Calculated properties

## AgPt2Cu in Pmmm, #47
rev-vdW-DF2+SOC results
computed E_gap: 0.00 eV

## Hf2ZrSe4Te2 in P3m1, at 1 GPa
HSE06 results
computed E_gap: 0.00 eV

## V2Pd in P4/nmm, #129, at 4 GPa
HSE06 results
computed E_gap: 0.00 eV

## ScGaAl2N4 in Pm, -1.5% biaxial strain in the (100) plane, other dimensions held
DD-RSH-CAM results
computed E_gap: 5.05 eV